{"compound": "Ga3N2Y3Zn2", "space_group": "R-3m", "method": "r2SCAN", "near-Fermi-level density of states (DOS, window half-width ≈ 0.4 eV) [states/eV per atom]": 0.350}
{"compound": "Mo4Pt4Ru4TaW3", "space_group": "Immm", "method": "r2SCAN", "near-Fermi-level density of states (DOS, window half-width ≈ 0.4 eV) [states/eV per atom]": 0.587}
{"compound": "Mn4Pd8MgInBi2", "space_group": "C2/m", "method": "r2SCAN", "near-Fermi-level density of states (DOS, window half-width ≈ 0.4 eV) [states/eV per atom]": 0.360, "spin polarization near EF [%]": -12.05, "maximum local spin moment [μ_B]": 4.344}
{"compound": "Li2ScTe4Y", "space_group": "Cmmm", "method": "EV93", "near-Fermi-level density of states (DOS, window half-width ≈ 0.4 eV) [states/eV per atom]": 0.246}